Relaxed structures from a DFT study of a regular Si-O bond near the interface of nitrided SiO2 on Si(001)

They can include metastable forms and reference structures, such as a clean host or a free molecule. Learned potentials proposed many of the starting structures, and made any amorphous part.

A reaction's end (H7N9O80Si169), relaxed in r2SCAN:
265
Lattice="12.1738 0 0 0 12.1738 0 0.1774 0.0424 29.7856" pbc="T T T"
O 0.746 5.765 0.131
O 4.863 9.844 0.168
O 7.216 2.594 0.31
Si 10.7 11.717 0.34
Si 1.617 0.285 0.374
Si 8.767 3.046 0.562
O 1.288 3.407 0.644
Si 4.033 5.38 0.553
Si 10.765 7.878 0.595
Si 6.36 10.362 0.613
Si 5.783 1.913 0.667
Si 8.486 6.991 0.729
Si 3.416 9.276 0.723
Si 0.074 6.339 1.557
Si 9.793 1.256 1.738
Si 1.413 2.206 1.752
Si 10.944 9.87 1.814
Si 4.854 3.662 1.905
Si 8.612 4.962 1.889
Si 3.756 7.288 1.876
Si 7.348 8.641 1.906
Si 6.104 0.035 2.004
Si 2.421 10.933 1.971
Si 11.643 1.841 3.105
Si 10.56 5.44 3.093
Si 1.838 6.754 3.124
Si 8.027 0.615 3.22
Si 6.738 4.322 3.2
Si 5.556 7.917 3.245
Si 9.164 9.283 3.249
Si 0.596 10.3 3.25
Si 3.079 2.969 3.254
Si 4.242 11.641 3.303
Si 9.856 7.326 4.449
Si 0.035 0.025 4.534
Si 7.378 2.474 4.536
Si 11.055 3.649 4.525
Si 2.429 4.883 4.488
Si 6.147 6.105 4.603
Si 1.252 8.504 4.59
Si 4.898 9.759 4.572
Si 3.7 1.245 4.692
Si 8.578 11.026 4.663
Si 9.206 3.08 5.894
Si 0.661 4.278 5.916
Si 4.268 5.489 5.885
Si 8.025 6.722 5.872
Si 11.601 7.917 5.923
Si 3.086 9.134 5.931
Si 6.722 10.379 5.944
Si 1.836 0.621 5.957
Si 5.573 1.861 5.953
Si 10.428 11.613 5.963
Si 6.139 0.023 7.31
Si 9.803 1.268 7.29
Si 1.259 2.47 7.296
Si 4.915 3.691 7.28
Si 8.6 4.908 7.266
Si 0.044 6.101 7.282
Si 3.691 7.302 7.281
Si 7.373 8.534 7.259
Si 11.018 9.753 7.29
Si 2.47 10.957 7.29
Si 7.981 0.629 8.641
Si 3.091 3.071 8.649
Si 6.75 4.315 8.625
Si 5.536 7.915 8.621
Si 9.181 9.151 8.64
Si 4.298 11.581 8.644
Si 11.616 1.871 8.66
Si 10.406 5.516 8.652
Si 1.868 6.709 8.653
Si 0.667 10.339 8.661
Si 0.058 0.015 9.983
Si 3.682 1.234 9.992
Si 7.365 2.47 9.965
Si 11.027 3.705 10.01
Si 2.504 4.903 10.028
Si 6.149 6.125 10.024
Si 9.785 7.336 10.024
Si 1.258 8.516 10.039
Si 4.9 9.737 9.99
Si 8.575 10.971 10.001
Si 5.526 1.857 11.3
Si 9.188 3.096 11.326
Si 6.729 10.348 11.334
Si 10.42 11.573 11.338
Si 1.869 0.607 11.366
Si 0.679 4.289 11.383
Si 4.324 5.545 11.407
Si 7.969 6.723 11.402
Si 11.598 7.934 11.409
Si 3.084 9.13 11.394
Si 9.835 1.263 12.625
Si 6.08 12.187 12.636
Si 1.308 2.446 12.716
Si 4.984 3.679 12.681
Si 8.584 4.875 12.748
Si 7.337 8.557 12.749
Si 12.216 6.096 12.758
Si 3.708 7.362 12.83
Si 10.993 9.781 12.763
Si 2.422 10.944 12.751
Si 7.956 0.664 13.858
Si 11.645 1.82 14.043
Si 3.186 3.059 14.019
Si 4.268 11.562 14.042
Si 6.767 4.255 14.115
Si 10.413 5.422 14.127
Si 1.825 6.737 14.148
Si 9.156 9.188 14.102
Si 5.563 7.983 14.2
Si 0.609 10.36 14.195
Si 8.522 11.136 15.313
Si 3.756 1.233 15.383
Si 7.406 2.365 15.364
Si 2.522 4.845 15.37
Si 9.784 7.293 15.377
Si 12.185 0.056 15.531
Si 11.041 3.574 15.493
Si 6.16 6.053 15.499
Si 1.176 8.528 15.598
Si 4.957 9.888 15.558
Si 5.753 1.287 16.631
Si 1.864 0.924 16.739
Si 9.364 2.42 16.674
Si 0.878 3.874 16.712
Si 4.168 5.824 16.731
Si 7.926 6.978 16.726
Si 6.614 11.227 16.707
Si 10.112 12.184 16.695
Si 3.181 8.895 16.805
Si 11.375 8.072 16.886
H 10.787 9.44 16.948
O 3.699 7.36 17.035
O 7.249 8.496 17.019
O 1.388 2.41 17.284
H 5.577 1.851 17.996
O 0.725 4.894 17.973
O 2.331 12.158 18.007
O 9.022 3.224 18.109
O 4.232 5.173 18.23
N 9.96 11.349 18.248
N 3.002 9.492 18.45
O 0.413 10.483 18.372
N 7.18 10.805 18.374
Si 7.043 9.097 18.533
Si 1.95 10.802 18.814
Si 8.415 6.683 19.019
O 5.556 8.72 19.008
Si 8.474 11.676 19.096
Si 11.195 7.467 19.24
Si 11.199 10.578 19.205
O 8.191 1.102 19.288
O 8.161 8.28 19.395
Si 8.38 2.706 19.509
Si 0.843 5.227 19.55
O 7.147 5.848 19.555
Si 4.067 8.737 19.604
Si 3.81 5.595 19.746
N 9.955 6.202 19.671
O 0.432 6.796 19.733
O 6.905 3.294 19.886
O 3.702 7.199 19.962
N 10.972 9.022 20.049
O 2.343 4.98 20.09
O 11.887 4.344 20.304
O 1.951 11.04 20.414
O 11.347 11.706 20.387
Si 6.548 4.737 20.553
O 8.763 11.178 20.625
Si 10.367 4.8 20.705
O 4.95 4.931 20.689
N 9.395 3.3 20.797
O 4.038 9.637 20.971
Si 10.109 11.685 21.432
H 7.293 10.239 21.598
Si 2.895 10.587 21.641
Si 10.732 9.008 21.787
O 6.793 9.448 21.827
H 5.87 9.72 21.84
O 7.344 4.982 21.946
O 9.85 0.906 22.103
O 10.482 5.346 22.249
O 9.424 8.183 22.233
Si 9.307 2.404 22.312
O 3.471 11.945 22.297
O 10.486 10.494 22.427
O 12.039 8.467 22.583
O 2.158 9.71 22.764
O 7.837 2.222 23.014
O 5.838 0.497 23.081
O 10.364 3.02 23.351
Si 7.051 5.621 23.403
Si 10.98 4.497 23.541
O 5.451 5.504 23.478
Si 4.298 0.321 23.561
O 0.415 4.441 23.613
O 7.445 7.172 23.593
Si 0.938 9.104 23.617
Si 8.724 8.168 23.709
Si 6.983 1.222 23.983
O 2.894 5.231 24.001
O 3.848 1.775 24.151
O 8.414 9.645 24.327
O 7.786 4.727 24.54
O 7.919 0.07 24.567
Si 4.367 5.424 24.64
H 9.672 7.544 24.63
O 1.421 7.911 24.592
O 0.362 10.276 24.557
Si 1.568 4.638 24.716
O 4.142 11.397 24.741
O 10.366 5.043 24.928
O 10.291 11.469 25.091
O 6.18 1.955 25.228
Si 8.74 10.995 25.16
Si 4.623 2.457 25.437
O 1.871 3.289 25.549
O 4.651 4.079 25.501
O 4.504 6.788 25.499
Si 8.969 4.624 25.647
Si 11.66 10.918 25.739
O 1.102 5.652 25.863
O 5.348 9.387 25.887
Si 0.888 7.223 25.959
Si 4.349 10.651 26.145
O 11.491 7.429 26.226
O 9.064 3.128 26.258
Si 5.251 7.86 26.461
O 0.361 12.043 26.496
O 2.967 10.006 26.715
O 8.367 10.768 26.715
O 6.724 7.354 26.805
N 3.768 2.037 26.896
O 8.69 5.635 26.855
O 11.247 9.873 26.894
Si 2.285 2.928 27.075
O 1.682 7.784 27.236
O 9.203 8.185 27.249
O 4.851 11.743 27.249
Si 10.799 8.396 27.314
O 10.798 1.475 27.486
Si 8.134 7 27.485
Si 9.399 2.259 27.592
O 1.153 2.015 27.739
Si 2.855 8.741 27.734
Si 12.246 0.835 27.767
H 7.267 1.347 27.81
O 4.282 7.956 27.761
N 8.233 1.047 27.867
Si 4.209 0.843 28.048
O 2.337 4.24 28.051
Si 8.443 11.547 28.131
O 9.543 3.309 28.839
O 11.334 8.092 28.796
O 9.864 11.321 28.905
O 2.949 0.409 28.975
O 5.348 1.479 29.007
O 7.294 10.851 29.031
O 7.928 6.788 29.061
H 5.118 5.621 29.178
O 2.553 9.19 29.244
N 0.215 0.1 29.351
Si 2.091 4.696 29.606

A reaction's end (H7N9O80Si169), relaxed in r2SCAN:
265
Lattice="12.1738 0 0 0 12.1738 0 0.1774 0.0424 29.7856" pbc="T T T"
O 0.748 5.765 0.131
O 4.864 9.849 0.17
O 7.215 2.591 0.302
Si 10.7 11.72 0.334
Si 1.617 0.287 0.367
Si 8.765 3.046 0.555
O 1.292 3.406 0.638
Si 4.034 5.383 0.553
Si 10.769 7.878 0.596
Si 6.364 10.366 0.609
Si 5.782 1.912 0.662
Si 8.488 6.998 0.729
Si 3.419 9.28 0.728
Si 0.076 6.337 1.558
Si 9.792 1.258 1.735
Si 1.413 2.208 1.748
Si 10.944 9.874 1.81
Si 4.854 3.662 1.901
Si 8.61 4.963 1.883
Si 3.757 7.291 1.878
Si 7.348 8.645 1.907
Si 6.104 0.037 2.001
Si 2.42 10.938 1.97
Si 11.642 1.843 3.102
Si 10.557 5.441 3.091
Si 1.837 6.756 3.125
Si 8.025 0.618 3.219
Si 6.736 4.324 3.197
Si 5.556 7.92 3.246
Si 9.165 9.287 3.248
Si 0.594 10.304 3.249
Si 3.078 2.971 3.252
Si 4.241 11.645 3.302
Si 9.853 7.328 4.448
Si 0.031 0.028 4.533
Si 7.374 2.477 4.536
Si 11.051 3.65 4.524
Si 2.426 4.885 4.488
Si 6.145 6.105 4.602
Si 1.248 8.507 4.59
Si 4.894 9.762 4.573
Si 3.697 1.248 4.691
Si 8.574 11.029 4.662
Si 9.202 3.082 5.894
Si 0.657 4.28 5.915
Si 4.266 5.491 5.885
Si 8.022 6.724 5.872
Si 11.597 7.919 5.923
Si 3.082 9.138 5.932
Si 6.718 10.383 5.944
Si 1.832 0.624 5.957
Si 5.568 1.865 5.954
Si 10.423 11.616 5.964
Si 6.134 0.027 7.311
Si 9.797 1.271 7.291
Si 1.254 2.473 7.297
Si 4.908 3.694 7.284
Si 8.595 4.91 7.267
Si 12.212 6.102 7.284
Si 3.686 7.304 7.281
Si 7.367 8.536 7.258
Si 11.012 9.755 7.289
Si 2.465 10.961 7.292
Si 7.974 0.634 8.643
Si 6.745 4.318 8.628
Si 5.53 7.919 8.622
Si 9.174 9.152 8.64
Si 4.293 11.587 8.646
Si 11.61 1.874 8.66
Si 3.083 3.075 8.655
Si 10.399 5.515 8.656
Si 1.863 6.709 8.653
Si 0.659 10.342 8.661
Si 12.227 0.019 9.983
Si 3.678 1.238 9.999
Si 7.358 2.474 9.97
Si 11.016 3.703 10.015
Si 2.491 4.906 10.036
Si 6.141 6.127 10.026
Si 9.773 7.336 10.026
Si 1.249 8.517 10.036
Si 4.894 9.741 9.989
Si 8.568 10.973 9.999
Si 5.522 1.863 11.31
Si 9.179 3.097 11.336
Si 6.722 10.352 11.334
Si 10.411 11.579 11.334
Si 1.862 0.61 11.37
Si 0.664 4.29 11.393
Si 4.316 5.545 11.409
Si 7.957 6.725 11.409
Si 11.587 7.935 11.405
Si 3.073 9.134 11.389
Si 9.822 1.26 12.633
Si 6.079 12.19 12.641
Si 1.304 2.447 12.724
Si 4.981 3.688 12.695
Si 8.571 4.876 12.759
Si 12.181 6.096 12.764
Si 3.694 7.365 12.822
Si 7.327 8.564 12.753
Si 10.985 9.786 12.752
Si 2.417 10.944 12.752
Si 7.948 0.659 13.879
Si 11.636 1.822 14.044
Si 3.186 3.056 14.028
Si 4.266 11.565 14.04
Si 6.763 4.257 14.141
Si 1.806 6.729 14.13
Si 9.155 9.198 14.096
Si 10.378 5.444 14.156
Si 5.542 7.988 14.196
Si 0.595 10.364 14.187
Si 8.518 11.121 15.327
Si 3.77 1.23 15.392
Si 7.393 2.355 15.391
Si 2.496 4.846 15.366
Si 9.724 7.323 15.407
Si 12.174 0.055 15.532
Si 11.023 3.575 15.491
Si 6.16 6.079 15.506
Si 1.123 8.505 15.572
Si 4.939 9.889 15.559
Si 5.769 1.22 16.649
Si 1.864 0.92 16.723
Si 9.36 2.419 16.686
Si 0.858 3.864 16.709
Si 4.154 5.819 16.705
Si 10.105 12.181 16.708
Si 7.863 7.063 16.788
Si 3.114 8.896 16.755
Si 6.639 11.133 16.757
Si 11.35 8.061 16.901
O 3.736 7.387 17.035
H 10.783 9.435 16.984
O 1.384 2.403 17.272
O 7.157 8.493 17.286
H 5.295 8.134 17.937
H 5.572 1.797 18.007
O 0.704 4.87 17.98
O 2.337 12.153 17.993
O 9.044 3.235 18.121
O 4.226 5.189 18.218
O 0.384 10.512 18.348
N 9.954 11.364 18.263
N 2.907 9.459 18.422
N 7.183 10.814 18.421
O 5.389 8.561 18.812
Si 1.911 10.815 18.8
Si 8.485 6.611 18.986
Si 7.104 9.147 18.98
Si 8.472 11.701 19.126
Si 11.188 10.579 19.214
O 8.183 1.126 19.292
Si 11.22 7.439 19.255
O 8.405 8.194 19.366
Si 8.392 2.717 19.517
Si 0.844 5.179 19.559
O 7.16 5.885 19.576
N 10.015 6.123 19.648
Si 3.891 8.678 19.599
Si 3.789 5.544 19.742
O 0.458 6.756 19.75
O 6.92 3.322 19.878
O 3.594 7.147 19.976
O 2.346 4.889 20.079
N 11.026 9.009 20.062
O 11.92 4.286 20.339
O 1.948 11.044 20.4
O 11.382 11.702 20.394
Si 6.563 4.757 20.552
O 6.784 9.383 20.604
O 8.81 11.231 20.644
Si 10.399 4.762 20.713
O 4.958 4.94 20.68
N 9.409 3.283 20.813
H 6.216 10.117 20.841
O 4.009 9.612 20.911
Si 10.149 11.693 21.448
Si 2.895 10.584 21.623
Si 10.765 9.006 21.793
O 7.344 4.98 21.954
O 9.925 0.909 22.152
O 10.5 5.342 22.247
O 9.459 8.179 22.248
Si 9.329 2.389 22.328
O 3.501 11.928 22.271
O 10.531 10.491 22.433
O 12.061 8.45 22.602
O 2.173 9.706 22.751
O 7.848 2.202 23.006
O 5.851 0.473 23.085
O 10.354 3.035 23.382
Si 7.055 5.647 23.397
O 5.455 5.542 23.477
Si 4.308 0.305 23.551
O 0.419 4.441 23.618
Si 10.984 4.506 23.551
O 7.451 7.206 23.553
Si 0.962 9.099 23.623
Si 8.755 8.166 23.714
Si 6.993 1.21 23.979
O 2.9 5.238 23.997
O 3.855 1.762 24.136
O 8.395 9.65 24.294
O 7.79 4.766 24.545
O 7.933 0.071 24.579
Si 4.372 5.429 24.638
O 1.46 7.916 24.604
O 0.391 10.273 24.565
Si 1.577 4.64 24.715
H 9.671 7.544 24.664
O 4.127 11.386 24.731
O 10.371 5.065 24.934
O 10.301 11.438 25.084
O 6.184 1.948 25.218
Si 8.745 10.985 25.152
Si 4.627 2.45 25.423
O 1.885 3.291 25.543
O 4.662 4.071 25.477
O 4.505 6.779 25.52
Si 8.974 4.639 25.65
Si 11.676 10.912 25.739
O 1.111 5.651 25.864
O 5.346 9.385 25.878
Si 0.911 7.224 25.963
Si 4.345 10.647 26.138
O 11.513 7.441 26.22
O 9.061 3.137 26.251
Si 5.258 7.862 26.464
O 0.365 12.052 26.488
O 2.967 10.001 26.717
O 8.374 10.753 26.708
O 6.74 7.367 26.792
N 3.773 2.037 26.886
O 8.698 5.64 26.868
O 11.273 9.877 26.907
Si 2.292 2.929 27.071
O 1.702 7.769 27.247
O 9.222 8.188 27.244
O 4.85 11.742 27.238
Si 10.819 8.398 27.316
O 10.799 1.482 27.474
Si 8.144 7.011 27.485
Si 9.397 2.26 27.581
O 1.155 2.022 27.733
Si 2.866 8.739 27.742
Si 12.247 0.842 27.76
N 8.234 1.043 27.847
H 7.268 1.34 27.782
O 4.3 7.967 27.771
Si 4.21 0.841 28.04
O 2.346 4.24 28.048
Si 8.445 11.544 28.12
O 9.54 3.306 28.832
O 11.345 8.084 28.798
O 9.864 11.325 28.898
O 2.948 0.41 28.966
O 5.347 1.475 29.002
O 7.295 10.851 29.024
O 7.927 6.81 29.06
H 5.12 5.626 29.179
O 2.557 9.192 29.248
N 0.214 0.105 29.344
Si 2.094 4.697 29.603

A reaction's end (H7N9O80Si169), relaxed in HSE06:
265
Lattice="12.1738 0 0 0 12.1738 0 0.1774 0.0424 29.7856" pbc="T T T"
O 0.741 5.746 0.159
O 4.882 9.828 0.188
O 7.221 2.589 0.34
Si 10.71 11.725 0.35
Si 1.622 0.289 0.383
Si 8.77 3.042 0.58
Si 4.026 5.37 0.578
Si 10.77 7.878 0.613
Si 6.373 10.358 0.628
Si 5.787 1.909 0.681
O 1.29 3.394 0.668
Si 8.5 6.982 0.747
Si 3.431 9.268 0.729
Si 0.074 6.334 1.575
Si 9.799 1.254 1.754
Si 1.415 2.197 1.774
Si 10.948 9.874 1.823
Si 4.859 3.656 1.922
Si 8.617 4.956 1.909
Si 3.758 7.283 1.892
Si 7.355 8.633 1.916
Si 6.106 0.03 2.017
Si 2.428 10.926 1.971
Si 11.646 1.836 3.121
Si 10.565 5.437 3.106
Si 1.84 6.752 3.137
Si 8.031 0.609 3.23
Si 6.741 4.317 3.214
Si 3.085 2.963 3.269
Si 5.562 7.911 3.253
Si 9.17 9.28 3.255
Si 0.603 10.297 3.254
Si 4.242 11.636 3.31
Si 0.041 0.018 4.541
Si 7.383 2.468 4.544
Si 11.061 3.646 4.536
Si 2.434 4.879 4.496
Si 9.86 7.324 4.454
Si 6.151 6.1 4.612
Si 1.255 8.502 4.597
Si 4.902 9.754 4.576
Si 3.705 1.238 4.702
Si 8.581 11.021 4.67
Si 9.211 3.076 5.898
Si 0.667 4.274 5.922
Si 4.272 5.484 5.889
Si 8.031 6.718 5.875
Si 11.604 7.914 5.927
Si 3.091 9.129 5.934
Si 6.725 10.373 5.946
Si 1.84 0.614 5.963
Si 5.579 1.855 5.957
Si 10.433 11.606 5.967
Si 6.144 0.017 7.312
Si 9.809 1.263 7.289
Si 1.265 2.464 7.298
Si 4.919 3.685 7.28
Si 8.604 4.904 7.266
Si 0.05 6.097 7.283
Si 3.695 7.297 7.282
Si 7.377 8.528 7.259
Si 11.022 9.747 7.292
Si 2.476 10.951 7.291
Si 7.988 0.624 8.638
Si 3.097 3.066 8.648
Si 6.755 4.31 8.623
Si 10.411 5.511 8.649
Si 5.541 7.91 8.619
Si 9.185 9.145 8.637
Si 4.304 11.575 8.642
Si 11.621 1.865 8.658
Si 1.873 6.703 8.651
Si 0.673 10.332 8.659
Si 3.688 1.227 9.987
Si 7.371 2.465 9.959
Si 11.033 3.7 10.004
Si 2.509 4.897 10.024
Si 6.153 6.119 10.02
Si 9.789 7.33 10.018
Si 1.263 8.509 10.034
Si 4.905 9.73 9.984
Si 8.58 10.965 9.995
Si 0.065 12.182 9.976
Si 5.533 1.85 11.292
Si 9.194 3.092 11.317
Si 6.734 10.342 11.325
Si 10.427 11.565 11.327
Si 1.875 0.6 11.358
Si 0.684 4.284 11.377
Si 4.329 5.539 11.401
Si 7.974 6.717 11.394
Si 11.602 7.927 11.399
Si 3.089 9.122 11.386
Si 9.841 1.256 12.608
Si 6.085 12.18 12.625
Si 1.315 2.44 12.704
Si 4.99 3.672 12.671
Si 8.589 4.87 12.739
Si 12.218 6.09 12.748
Si 7.343 8.551 12.736
Si 11 9.774 12.75
Si 2.427 10.936 12.738
Si 3.712 7.355 12.819
Si 7.964 0.657 13.839
Si 11.65 1.812 14.024
Si 3.193 3.051 14.006
Si 4.274 11.553 14.026
Si 6.773 4.247 14.103
Si 10.417 5.416 14.118
Si 1.828 6.732 14.135
Si 9.163 9.18 14.085
Si 5.569 7.976 14.185
Si 0.614 10.351 14.179
Si 7.413 2.353 15.345
Si 8.534 11.129 15.289
Si 3.76 1.222 15.365
Si 2.524 4.838 15.351
Si 9.787 7.291 15.366
Si 12.191 0.049 15.509
Si 11.046 3.56 15.473
Si 6.165 6.048 15.481
Si 4.964 9.879 15.538
Si 1.179 8.522 15.584
Si 5.761 1.27 16.602
Si 1.867 0.914 16.721
Si 9.369 2.405 16.655
Si 0.882 3.861 16.69
Si 4.17 5.823 16.706
Si 7.927 6.974 16.713
Si 6.627 11.214 16.676
Si 10.12 12.177 16.672
Si 3.187 8.892 16.788
Si 11.375 8.08 16.871
H 10.792 9.452 16.925
O 3.706 7.36 17.005
O 7.237 8.484 17.003
O 1.393 2.399 17.257
O 0.726 4.878 17.95
H 5.585 1.83 17.968
O 2.327 12.148 17.988
O 9.032 3.209 18.088
O 4.232 5.173 18.203
N 9.972 11.347 18.225
N 7.196 10.801 18.34
N 3.007 9.489 18.433
O 0.421 10.465 18.371
Si 7.044 9.096 18.509
Si 1.956 10.797 18.804
Si 8.416 6.68 19.006
O 5.562 8.746 19.011
Si 8.485 11.675 19.066
Si 11.19 7.463 19.224
Si 11.201 10.568 19.189
O 8.2 1.098 19.261
O 8.15 8.273 19.377
Si 8.388 2.7 19.489
Si 0.843 5.222 19.521
O 7.161 5.834 19.545
Si 4.068 8.735 19.588
Si 3.815 5.591 19.718
N 9.957 6.201 19.656
O 0.429 6.789 19.698
O 6.913 3.287 19.867
O 3.717 7.194 19.933
N 10.964 9.015 20.035
O 2.345 4.985 20.06
O 11.888 4.342 20.276
O 1.973 11.043 20.4
O 11.35 11.694 20.366
Si 6.553 4.726 20.538
O 8.765 11.177 20.593
Si 10.373 4.796 20.689
O 4.954 4.922 20.657
N 9.396 3.3 20.78
O 4.031 9.619 20.965
Si 10.107 11.682 21.401
H 7.215 10.281 21.604
Si 2.898 10.581 21.637
Si 10.725 9.014 21.774
H 5.822 9.662 21.781
O 7.331 4.969 21.938
O 6.757 9.502 21.928
O 9.855 0.908 22.06
O 10.501 5.329 22.233
O 9.427 8.188 22.236
Si 9.315 2.398 22.294
O 3.482 11.927 22.303
O 10.474 10.5 22.404
O 12.035 8.488 22.569
O 2.15 9.712 22.756
O 7.855 2.205 23.012
O 5.839 0.507 23.073
O 10.38 3.006 23.327
Si 7.051 5.616 23.394
Si 10.987 4.483 23.531
O 5.452 5.513 23.47
Si 4.308 0.308 23.565
O 0.419 4.435 23.628
O 7.46 7.161 23.581
Si 0.925 9.12 23.611
Si 8.729 8.166 23.71
Si 6.987 1.217 23.977
O 2.898 5.242 24.007
O 3.845 1.753 24.163
O 8.42 9.633 24.348
O 7.781 4.721 24.533
O 0.355 10.297 24.547
O 7.907 0.056 24.569
Si 4.375 5.424 24.636
H 9.68 7.539 24.626
O 1.388 7.928 24.595
Si 1.576 4.646 24.724
O 4.17 11.384 24.745
O 10.354 5.026 24.908
O 10.28 11.464 25.096
O 6.181 1.952 25.217
Si 8.731 10.991 25.17
Si 4.626 2.452 25.434
O 4.658 4.071 25.481
O 4.531 6.779 25.502
O 1.888 3.305 25.561
Si 8.962 4.621 25.64
Si 11.649 10.915 25.738
O 1.116 5.666 25.864
O 5.354 9.382 25.914
Si 0.879 7.232 25.964
Si 4.361 10.65 26.156
O 9.064 3.136 26.275
O 11.484 7.405 26.254
Si 5.254 7.854 26.475
O 0.338 12.035 26.511
O 2.98 10.009 26.725
O 8.366 10.781 26.729
O 8.682 5.64 26.839
O 6.72 7.354 26.848
N 3.781 2.05 26.904
O 11.245 9.853 26.878
Si 2.294 2.931 27.084
O 1.671 7.808 27.232
O 9.201 8.177 27.262
Si 10.796 8.387 27.327
O 4.844 11.752 27.258
O 10.808 1.499 27.502
Si 8.138 6.991 27.5
Si 9.404 2.27 27.608
O 1.164 2.003 27.725
Si 2.857 8.743 27.737
Si 12.246 0.838 27.775
H 7.279 1.353 27.826
O 4.268 7.938 27.759
N 8.243 1.055 27.884
Si 4.213 0.854 28.058
O 2.333 4.227 28.077
Si 8.454 11.556 28.145
O 11.322 8.104 28.814
O 9.54 3.312 28.859
O 9.877 11.335 28.913
O 2.957 0.433 28.992
O 5.352 1.484 29.021
O 7.961 6.762 29.076
O 7.317 10.858 29.059
H 5.107 5.617 29.203
O 2.573 9.186 29.249
N 0.221 0.112 29.362
Si 2.086 4.682 29.63
